Computed values

Crystal & Space group & Functional & Mass that the first step gives off as O2 [%] \\
\hline
cubic YCu$_{3}$V$_{4}$O$_{12}$ & Im$\bar{3}$ & r2SCAN & 3.6 \\